First-principles data

crystal  space group  system  functional  remark  result  lab value
Al3InN4  Pm-3m  C substituting for N (next to 6 Al), 6.25% C  LDA  -  lattice parameter along the a axis 4.228 Å; doped-site bond distance d_avg, averaged over the 6 nearest neighbours 2.088 Å; relative change in volume per atom 0.275 %  -
Ge6Si(100) slab  C2/m  16.3-Å-thick slab passivated with hydrogen  r2SCAN+rVV10  -  electron affinity χ 3.78 eV  -
orthorhombic KO4Cl(001) slab  -  3.7 Å thick  PBE  -  electron affinity χ 1.86 eV  -
zinc-blende Si0.5Ge0.5(110) slab  -  5.9-Å-thick slab passivated with hydrogen  HSE06@PBE  -  electron affinity χ 2.90 eV  -
Mg2SnSiN4  I-4  neutral Mg vacancy (site 1 of 2), 32-atom cell  LDA  -  M_tot per cell 2 μB; largest atomic spin magnetic moment 0.319 μB  -
zinc-blende CdSe(110) slab  F-43m  4.3 Å thick  r2SCAN  -  electron affinity χ 3.72 eV  CdSe (hexagonal, P63mc): electron affinity 4.95 eV
ordered ZnSn0.5Si0.5O3  R3  In_{Zn} (3-fold site), 1 of 8 replaced  PBE  -  computed widest gap in the density of states around EF 1.828 eV; computed E_gap (HOMO-LUMO) 0.000 eV  -
ordered In0.25Ga0.5Al0.25P  C2  -  GFN1-xTB (tight binding)  -  mean atomic volume 22.9 Å3/atom  -
RuAsP(100) slab  Pmn2_1  4.4 Å thick  HSE06  doubtful: the step to a band edge, which was taken from another method's bands, may not hold here  computed band gap 0.00 eV  bulk RuAsP (phase not stated): optical gap 0.8 eV (298 K, approximate, sintered powder, diffuse reflectance)
1T-SnSe2  P-3m1  nanosheet, 5L  PBE+D3  -  electron affinity χ 5.47 eV  SnSe2 (P-3m1): electron affinity 5.18 eV (n-type)
ordered GaP0.5Sb0.5  R3m  -  LDA  -  electronic density of states near the Fermi level (within about 0.4 eV) 0.054 states/eV per atom  -
Na3Cl2Br  I4/mmm  -  WC  doubtful: it includes the strain energy of another functional's geometry  formation enthalpy -1.77 eV per atom  -
ZrTi2N3  I4/mmm  Ti_{Zr}^{0}, 30-atom supercell, referenced to the pure elements  PBEsol  -  formation energy -0.15 eV  -
Mo6InAs  Pm-3  Hg_{In}, 1 of 4 replaced  PBEsol  -  electronic density of states near the Fermi level (within about 0.4 eV) 0.524 states/eV per atom  -
Ta5NbN6  Pm  -  PBE  -  electronic density of states near the Fermi level (within about 0.4 eV) 0.113 states/eV per atom  -
FeTeS  P2_1/c  -  PBE  -  lattice parameter along the a axis 5.889 Å; unit-cell parameter b 5.926 Å; length of lattice vector c 5.969 Å; D_calc 6.895 g/cc; ⟨dNN⟩ 2.395 Å; lattice parameter β (conventional cell) 94.73 deg  -
roquesite (CuInS2)  -  (110) slab, 7.9 Å thick  PBEsol  -  computed band gap 0.65 eV  bulk CuInS2 (chalcopyrite, I-42d): band gap 1.55 eV (direct)
cuprite (Cu2O)  -  -  PBE  -  lattice parameter along the a axis 4.309 Å; D_calc 5.941 g/cc; ⟨dNN⟩ 1.866 Å; minimum distance between any two atoms 1.866 Å  a = 4.27 Å (cuprite), density 5.9 g/cm³ (cuprite)
Zr2AlN MAX phase  -  In_{Al}, 1 of 8 replaced  SevenNet-0 (machine-learned potential)  -  ΔE_sub -0.01 eV  -
PtSeTe  P3m1  -  rSCAN  -  electronic density of states near the Fermi level (within about 0.4 eV) 0.298 states/eV per atom  -
FeCo4(001) slab  Immm  6.3 Å thick  vdW-DF-cx  -  electronic density of states near the Fermi level (within about 0.2 eV) 1.129 states/eV per atom; DOS spin polarization near EF -71.83 %; largest atomic spin magnetic moment 2.679 μB  -
VTaO4  Pmma  -  r2SCAN  -  total magnetic moment per atom 0.33 μ_B/atom  -
4H-CdI2  P63mc  sheet, 2 layers  PBE+D3(BJ)  -  electron affinity χ 3.95 eV  -
Y2ScInN4  C2/m  (010) surface, 6.7 Å film  PBEsol  -  electron affinity χ 2.86 eV  -
Sb2SeTe2  R3m  nanosheet, 1L nanosheet  LDA  doubtful  ionization energy 5.09 eV  -
C  Fmmm  nanosheet, 5L  r2SCAN+rVV10  -  vacuum work function 4.30 eV  C (graphene): work function 4.79 eV (quasi-free-standing monolayer on SiC, hydrogen-intercalated)
CdI2-type HfS2  -  nanosheet, 1L nanosheet  HSE06  -  electron affinity χ 4.90 eV  -
In  R-3m  B_{i}^{0}, 27-atom supercell, referenced to the pure elements  r2SCAN  -  formation energy 1.99 eV  -
PdNiGe2(010) slab  P2_1/m  7.1 Å thick  PW91  -  vacuum work function 4.52 eV  -
CuPt-ordered InP0.5As0.5(11-20) slab  R3m  8.5 Å thick  PBE  doubtful: it includes the strain energy of another functional's geometry  surface energy γ 0.49 J m-2  -
Pb2SnS3  P-3m1  Bi_{Pb}, 1 of 8 replaced  PBE  -  lattice parameter along the a axis 4.242 Å; length of lattice vector c 10.19 Å; doped-site bond distance d_avg, averaged over the 6 nearest neighbours 2.912 Å; relative change in volume per atom 0.132 %  -
Cu2InScO4  P-3m1  (11-20) surface, 4.9 Å film  r2SCAN  -  ionization energy 4.30 eV  -